DFT results

Task: estimate the PET-OMat-S (machine-learned potential) result for HfTi2CN2 [P-3m1].
Answer: Voigt–Reuss–Hill shear modulus 164.8 GPa, E_VRH 404.4 GPa, elastic stiffness coefficient c11 464.1 GPa, elastic stiffness coefficient c12 137.6 GPa, elastic stiffness coefficient c13 142.8 GPa and elastic stiffness coefficient c33 448.9 GPa

Task: estimate the SCAN result for HfScN2 [P4/mmm] (remark: doubtful: it includes the strain energy of another functional's geometry).
Answer: HfN–ScN mixing energy (Fm-3m endmembers as reference) -78.57 meV/atom

Q: What does SevenNet-l3i5 (machine-learned potential) give for RbSe3Cl [R3m] (remark: doubtful: it relaxed to a cell whose proportions differ from the given one's by over 8%)?
A: The lowest zone-centre optic mode frequency (negative when imaginary) is 23.16 cm^-1.

Q: What does r²SCAN give for RuIr [P-6m2]?
A: The atomic volume is 14 Å3/atom.